| Formula | Symmetry | Functional | ΔEf [eV/atom] |
|---|---|---|---|
| Sn3Si2Ge4C3 | Cm | SevenNet-l3i5 (machine-learned potential) | 0.39 |